amorphous In-Zn-O with In:Zn = 1:2, Zn atom (bonded to 4 O; 3.74 Å from the defect) at an O vacancy holding two H (charge 0; as two H on metals; the missing O was bonded to 1 In and 3 Zn; nearest metals Zn at 1.9 Å, Zn at 2.0 Å, In at 2.1 Å, Zn at 2.7 Å and Zn at 2.9 Å); HSE06 on r2SCAN geometries (remark: such values missed their lab check; a learned potential made the glass); zinc-67 quadrupolar coupling C_Q 17.4 MHz
hydroxylated monoclinic HfO2(001) slab carrying 7.6 bridging OH groups per square nanometer, band of the Hf-Cl stretch of Cl bonded to Hf (one mode per cell) at the reacting site after the step O-H* + O-HfCl3* → (O)2HfCl2* + HCl (earlier: HfCl4 binds at O-H and loses Cl as HCl; one surface proton had also moved), supercell cross-section 1.1 nm²; r2SCAN+rVV10 (remark: not checked against measurements; the product may have lower forms; less sure, as it couples to atoms that were held); infrared intensity I_⊥ (per cell, field perpendicular to the surface plane) 19 km/mol
uncovered InP(110), band of the symmetric Hf-Cl stretch of Cl bonded to Hf and In (mixed with the Hf-P stretch of P bonded to Hf and three In; one mode per cell) at the reacting site after the step HfCl4 → HfCl3* + Cl*, supercell cross-section 1.5 nm²; r2SCAN+rVV10 (remark: not checked against measurements; noisy force constants; the product may have lower forms); infrared intensity I_⊥ (per cell, field perpendicular to the surface plane) 6.7 km/mol
trigonal Ta2C [P-3m1, #164], vacancy-mediated migration of Ga, occupying the Ta lattice site, associated with a missing Ta atom; PBEsol on r2SCAN geometries (remark: not checked against measurements); binding energy of the solute–vacancy pair (positive values mean binding) 0.76 eV
solid Ga2(C4H7O3)2(Me)4 (C4H7O3 has SMILES COC(=O)C(C)[O-]), molecular crystal, space group P21, 2 formula units per primitive cell; rev-vdW-DF2 (remark: this method missed its lab check on differences between like compounds; melting and decomposition are ignored; this method overstates metal-organics' vapor pressures, on average over tenfold; this functional's sublimation energies depend on the pseudopotentials); decimal logarithm of the saturated vapour pressure in Pa at 25 °C -1.5; decimal logarithm of the saturated vapour pressure in Pa at 50 °C 0.1; decimal logarithm of the saturated vapour pressure in Pa at 100 °C 2.5; decimal logarithm of the saturated vapour pressure in Pa at 150 °C 4.4; solid–vapour equilibrium temperature at 1 Torr 364 K
bare MgO(100), etch step CCl4(g) → CCl3 (on 2 Mg) + Cl (on 2 Mg), where the CCl3 is held only through its Cl, with no bond from its C to the surface (CCl4 breaking its C-Cl bond), 1.41 nm² cell; HSE06-D3(BJ)//r2SCAN+rVV10 (remark: the saddle may be that of another motion); calculated thin-slab energy gap at the reaction saddle point, taking surface states into account 1.67 eV
clean (10-10) surface of GaN, C atom (in C8H13Pt; bonded to 3 H and Pt; one of 2 alike) of reacted Pt(MeCp)Me3 (split into C8H13Pt (on Ga and N) and CH3 (on Ga)), 1.01 nm⁻² coverage; PBEsol ΔSCF on r2SCAN+rVV10 geometries (remark: its lab check passed, but had no case like this; other products may be lower); C 1s core-level binding energy (CLBE, from the surface's pre-adsorption vacuum level, aligned to one measured peak) 288.97 eV
cubic ordered Mg0.75Cd0.25Te [P-43m, #215], Hf dopant on a Cd site, alloy with ordered site occupancies; HSE06; highest stable charge state 2 e; lowest value of q among the stable charge states 0.00 e
polar orthorhombic (Pca21) HfO2 with Gd on 6.25% of the cation sites and compensating vacancies on 1.56% of the O sites, clamped to the polar phase's (001) plane at -2% biaxial strain, in its own lowest orientation, one quasi-random Hf30Gd2O63 cell; r2SCAN (remark: not checked against measurements; 4f levels left out); calculated VBM–CBM gap (counting any defect levels) 3.93 eV
interstitial H near the HfO2/GaN(0001) interface, 1.1 Å into the amorphous HfO2 from interface 1, the Ga face, (0001), of GaN against HfO2, bonded to 1 O at charge +1, bonded to 1 Ga + 1 Hf at charge -1; HISS (remark: one site in one model; shallow levels aren't counted; its depth differs with its charge); preferred charge state in the p-type limit (Fermi level at the GaN VBM) 1 e; stable charge state at the CBM of GaN -1 e
bare (100) surface of TiC, ordered monolayer of the phosphonic acid C12H27O3P (R-PO(OH)2 → RPO3H* + ½ H2, R = dodecyl), 4.29 molecules/nm², 2 per cell; rev-vdW-DF2 (remark: this kind of calculation missed its lab check; such tilts were far too large); average tail tilt angle from the surface normal 40.5 deg
amorphous ZrO2/amorphous Al2O3 heterostructure, O atom (bonded to 3 Al at 1.75 to 1.96 Å; 4.3 Å from the defect's centre; 4.7 Å into the amorphous Al2O3 from the interface) at an O vacancy (charge +2; 3.0 Å into the amorphous Al2O3 from the interface) in a stack; HSE06 ΔSCF (remark: atoms' shifts narrowly missed their lab check; one small model of the interface; includes a wider rearrangement of the stack); O 1s chemical shift relative to the same atom in the absence of the defect 1.52 eV
inward diffusion of O at the Mo/Si-terminated tetragonal MoSi2(110) surface, the most weakly bound atom of an adsorbed layer of 5.6 O atoms/nm² (3 per cell), with the others left on the surface, from its most stable site on the surface to that up to 2.15 Å deep; RPBE on rescaled rev-vdW-DF2 geometries (remark: not checked against measurements; the saddle leads to a state with another adatom moved); overall ΔE‡ (no ZPE correction) 2.09 eV
Si(111) slab with every first-layer Si singly terminated by H, Br atom (bonded to Si of the surface; one of 2 alike) of reacted Br2 (split into 2 × Br (on Si)), 0.87 nm⁻² coverage; PBEsol ΔSCF on r2SCAN+rVV10 geometries (remark: its lab check passed, but had no case like this; other products may be lower); Br 3d5/2 core-level binding energy (CLBE, from the surface's pre-adsorption vacuum level, aligned to one measured peak) 73.95 eV
CHCHN* → C2H2* + N* on the Al-terminated NiAl(100) surface; rev-vdW-DF2 (remark: this method missed its lab check; a much lower path may exist); transition-state energy relative to the adsorbed reactant 1.75 eV
(001)-oriented polar orthorhombic Hf0.5Zr0.5O2 (space group Pca2_1) between short-circuited nitrogen-terminated TiN(111) electrodes, 8 cation planes thick, ordered alloy, rock-salt TiN strained to fit the film, abrupt single-domain model, polarization counted from cubic fluorite, with 1/2 O added for each outermost cation at its top interface, polarized away from the top interface, planes counted from the interface that the polarization points away from; r2SCAN+rVV10 (remark: not checked against measurements; an electrode reconstructed); average atoms-in-molecules (AIM) charge per cation in cation layer 1 2.65 e; average atoms-in-molecules (AIM) charge per cation in cation layer 2 2.67 e; average atoms-in-molecules (AIM) charge per cation in cation layer 3 2.67 e; average atoms-in-molecules (AIM) charge per cation in cation layer 4 2.67 e; average atoms-in-molecules (AIM) charge per cation in cation layer 5 2.67 e; average atoms-in-molecules (AIM) charge per cation in cation layer 6 2.67 e